Ba₂PSbTe₆ (Fm-3m)
functional: DFT-LDA
N(E) within ~0.2 eV of E_F: 0.680 states/eV per atom

AuTlCl₄ (C2/m)
functional: PBE+D3(BJ)
remark: doubtful
N(E) within ~0.2 eV of E_F: 0.186 states/eV per atom

B20 MnSi (P213), -0.5% biaxial strain in the (001) plane
functional: DFT-LDA
N(E) within ~0.2 eV of E_F: 0.879 states/eV per atom
spin polarisation near the Fermi level: -18.93 %
largest atomic spin magnetic moment: 0.777 Bohr magnetons
experimental value: unstrained MnSi (cubic B20, P213): ordered moment = 0.4 μB (for Mn, helimagnetic ordered state)

ordered PdTeSe₀.₅S₀.₅ (P3m1)
functional: DFT-LDA
N(E) within ~0.2 eV of E_F: 0.424 states/eV per atom

TiNbC2 (P4/mmm)
functional: DFT (PBEsol)
N(E) within ~0.2 eV of E_F: 0.324 states/eV per atom
average electron speed at the Fermi level: 6.338 10⁵ m/s

AlB₃N₂As₂ (P3m1), in the AlB₃N₂P₂ lattice
functional: rev-vdW-DF2
N(E) within ~0.2 eV of E_F: 0.199 states/eV per atom

CsTlBr₃ (Pm-3m), under uniaxial strain of +3% in the [110] direction, other dimensions fixed
functional: DFT (PBE)
N(E) within ~0.2 eV of E_F: 0.251 states/eV per atom
strain energy: 2.602 meV/atom
tension-positive uniaxial stress: 0.708 GPa

Nb6PtAl (Pm-3)
functional: DFT (PBE)
remark: doubtful
N(E) within ~0.2 eV of E_F: 1.432 states/eV per atom

MnP-type FeP, biaxially strained by -0.5% in the (001) plane
functional: DFT (PBE)
remark: doubtful
N(E) within ~0.2 eV of E_F: 0.227 states/eV per atom

PtNi₃Zn₄ (R3), in the PtNi₃Al₄ lattice
functional: DFT (PBE)
N(E) within ~0.2 eV of E_F: 0.523 states/eV per atom

TiIrSi2 (P21/m), +2.25% uniaxial strain along [001], other dimensions held
functional: DFT (PBE)
N(E) within ~0.2 eV of E_F: 0.580 states/eV per atom

ThCr2Si2-type BaRh₂As₂ (I4/mmm), +2% strain applied along the [100] axis
functional: DFT (PBEsol)
N(E) within ~0.2 eV of E_F: 0.697 states/eV per atom
strain energy: 2.949 meV/atom
tension-positive uniaxial stress: 2.226 GPa